First-principles data

r2SCAN meta-GGA predicts that substitutional S on Si sites at the Σ11 (113)[1-10] symmetric tilt grain boundary of fluorite-type NiSi2 (substitutional at a Si site 1.3 Å from the GB plane, one solute per 0.72 nm²) (remark: not checked against measurements) has a segregation energy from a substitutional site in bulk NiSi2 (negative if bound) of -0.32 eV.